Calculated properties

We ran GGA-PBE on CsRbSb4S8 in #1 and found that its mean nearest-neighbour (NN) distance of rubidium for a coordination number of 9 is 3.636 Å.